{"formula": "CdSe2Te2Zn3", "sg": "Pm", "case": "(001) in-plane biaxial strain of +2.4%, no out-of-plane cell relaxation", "xc": "GGA-PBEsol", "electron effective mass [m_e]": 0.06}
{"formula": "CsLuO6Ti2", "sg": "Amm2", "xc": "GGA-PBE", "electron effective mass [m_e]": 1.37}
{"formula": "SnWO5", "sg": "Pm", "xc": "GGA-PBEsol", "remark": "doubtful", "electron effective mass [m_e]": 0.46}
{"formula": "Ge3Hf3N8", "sg": "P-6", "case": "(0001) in-plane biaxial strain of -3%, no out-of-plane cell relaxation", "xc": "GGA-PBE", "electron effective mass [m_e]": 0.33}
{"formula": "Sc2SeTe2", "case": "2D form, in-plane uniaxial ε = -2.4%, ⊥ shortest lattice translation", "xc": "GGA-PBEsol", "remark": "doubtful", "electron effective mass [m_e]": 0.45}
{"formula": "Cs2PdF6", "sg": "Fm-3m", "case": "-2% uniaxial strain along [111]", "xc": "WC", "electron effective mass [m_e]": 3.73}
{"formula": "H2KNaO2", "sg": "Pm", "xc": "PBE+D4", "electron effective mass [m_e]": 0.50}
{"formula": "cubic CsPbF3", "sg": "Pm-3m", "case": "+1.5% uniaxial strain along [001]", "xc": "GGA-PBEsol", "electron effective mass [m_e]": 0.41}
{"formula": "SrPbZr2O6", "sg": "I-42m", "xc": "GGA-PBEsol", "remark": "doubtful", "electron effective mass [m_e]": 0.50}
{"formula": "AlLa2O6Sc", "sg": "R-3", "case": "biaxially strained by -1.6% in the (0001) plane", "xc": "BLYP", "remark": "doubtful", "electron effective mass [m_e]": 2.05}
{"formula": "Ca2NbO6Sc", "sg": "P4/mmm", "xc": "r²SCAN", "remark": "doubtful", "electron effective mass [m_e]": 0.45}
{"formula": "GeSb2Se4", "sg": "R3m", "xc": "GGA-PBE", "remark": "doubtful: the gap is so narrow that the bands may be inverted", "electron effective mass [m_e]": 0.18}